elementary step CHCCHCO* + * → CHCCHC* + O* on Rh(111) / harmonic transition-state theory on rev-vdW-DF2 (remark: this method missed its lab check on barriers) / log₁₀ of the forward rate constant k_f (s⁻¹) at 200 °C: -4.5 / log₁₀ of the forward rate constant k_f (s⁻¹) at 300 °C: -1.5 / log₁₀ of the forward rate constant k_f (s⁻¹) at 400 °C: 0.7 / log₁₀(k_−1/s⁻¹), reverse step, per site with θ = 1 for each reacting adsorbate, T = 300 °C: -0.3 / log10 of the reactive sticking coefficient at 300 °C: 0.0
surface reaction CHCCHCHCCH_ads → CHCCHCHC_ads + CH_ads over W(110) / harmonic transition-state theory on RPBE//rev-vdW-DF2 / log₁₀ of the forward rate constant k_f (s⁻¹) at 200 °C: 1.5 / log₁₀ of the forward rate constant k_f (s⁻¹) at 300 °C: 3.6 / log₁₀ of the forward rate constant k_f (s⁻¹) at 400 °C: 5.0 / log₁₀(k_−1/s⁻¹), reverse step, per site with θ = 1 for each reacting adsorbate, T = 300 °C: 2.8 / log10 of the reactive sticking coefficient at 300 °C: 0.0
dissociation of Mo(NH₂)(CO)₂* into Mo(NH₂)(CO)* and CO* on Mo/N-terminated β-Mo₂N(001) / harmonic transition-state theory on optB88-vdW//rev-vdW-DF2 (remark: the same calculation in rev-vdW-DF2 missed its lab check on barriers; the surface itself rearranges) / log₁₀ of the forward rate constant k_f (s⁻¹) at 200 °C: 1.9 / log₁₀ of the forward rate constant k_f (s⁻¹) at 300 °C: 3.7 / log₁₀ of the forward rate constant k_f (s⁻¹) at 400 °C: 5.0
reaction AlCpCl* → AlCl* + (Cp)* on Al-terminated θ-CuAl2(001) / harmonic transition-state theory on r²SCAN+rVV10//rev-vdW-DF2 (remark: the same calculation in rev-vdW-DF2 missed its lab check on barriers; no saddle was found on the path) / log₁₀ of the forward rate constant k_f (s⁻¹) at 200 °C: 10.1 / log₁₀ of the forward rate constant k_f (s⁻¹) at 300 °C: 10.5 / log₁₀ of the forward rate constant k_f (s⁻¹) at 400 °C: 10.7 / log₁₀(k_−1/s⁻¹), reverse step, per site with θ = 1 for each reacting adsorbate, T = 300 °C: 11.7